amorphous InGaZnO4 quenched at 3 K/ps, O atom (bonded to 2 In and 2 Zn; 2.86 Å from the defect) at an O vacancy (charge 0; the missing O was bonded to 3 In and 1 Zn; nearest metals Zn at 1.7 Å, In at 1.8 Å, In at 2.6 Å, In at 3.1 Å and In at 3.3 Å) | HSE06 on r2SCAN geometries (remark: such values missed their lab check; a learned potential made the glass) | oxygen-17 quadrupolar coupling C_Q: 2.77 MHz